Calculated properties

LAK on r2SCAN geometries run on amorphous indium-zinc oxide (1:3 In:Zn), O atom (bonded to 1 In and 3 Zn at 1.91 to 2.13 Å), quenched structure 7, no defects (remark: such values missed their lab check; a learned potential made the glass; the sign means little, as η is near 1) finished: oxygen-17 quadrupolar coupling C_Q = -1.89 MHz
LAK on r2SCAN geometries run on amorphous InGaZnO_x (In/Ga/Zn molar ratio 1/2/1), O atom (bonded to 2 Ga and 1 Zn at 1.87 to 1.93 Å), quenched structure 7, no defects (remark: such values missed their lab check; a learned potential made the glass) finished: oxygen-17 quadrupolar coupling C_Q = 4.63 MHz